DFT results

MoSi2 (I4/mmm), interstitial Mo
functional: RPBE
remark: not checked against measurements; its lowest form is Mo on Si's site plus Si interstitial; may not be converged with the cell's size
effective defect formation energy in the stoichiometric compound at 300 °C: 8.25 eV
E$_{bind}$ (Mo on Si's site and Si interstitial, positive if bound): 1.48 eV